Calculated properties

crystal  symmetry  system  functional  minimum O-Al distance [Å]  off-centre shift of oxygen relative to its lattice site [Å]
cubic NiAl  Pm-3m  Ti_Al–O_Ni pair with O off-center, CsCl prototype, 108-site cell, d_pair = 4.50 Å, d_sites = 4.75 Å, no host atom neighboring both defects, O adjacent to 4 Al + 1 Ni  r²SCAN  1.96  1.17